formula & system & functional & remark & initial-state O 1s binding-energy shift (relative to its element's mean in the defect-free film) [eV] & initial-state O 1s binding-energy shift (relative to the same atom without the defect) [eV] \\
\hline
amorphous InGaZnO4 of low density (5.24 g/cm³) & O atom (bonded to 2 In and 1 Zn; 3.06 Å from the defect) at interstitial H (charge -1; as H on metal; nearest metals Ga at 1.6 Å, In at 2.7 Å, Ga at 2.7 Å, Ga at 2.9 Å and Zn at 2.9 Å) & DFT-r2SCAN & not checked against measurements; a learned potential made the glass; usually not the lowest form at this charge; without the cell's charged background, about 0.2 eV higher per unit of positive charge; with the core hole its sign may differ & -0.21 & -0.11 \\